First-principles data

| compound | space group | theory | result |
|---|---|---|---|
| K₂Ce₂SnSe₆ | C2/m, #12 | r2SCAN+rVV10 | electron density of states mass 28 m_e; effective density of conduction states at 300 K 3.7e+21 per cm³; distance to the next conduction band 0.00 eV; hole mass 5.5 m_e; hole density of states mass 8.2 m_e; effective density of valence states at 300 K 5.9e+20 per cm³ |
| ordered K₀.₅Li₀.₅Br | Cmcm, #63 | r2SCAN+rVV10 | electrons per atom (filled shells, K 3p) 6.0; band centre from the valence band top (filled shells, K 3p) -11.80 eV; electrons per atom (filled shells, Br 4p) 5.8; band centre from the valence band top (filled shells, Br 4p) -1.01 eV |
| Ta2Mn3Ir | R-3m | r2SCAN | resistivity times mean free path along worst axis 27.0 ×10⁻¹⁶ Ω m² |
| TiMo₂CoP₄ | P3̄m1, #164 | r2SCAN | nearest neighbours (Co–P) 2.25 Å; nearest neighbours (Mo–P) 2.45 Å; nearest neighbours (Ti–P) 2.50 Å |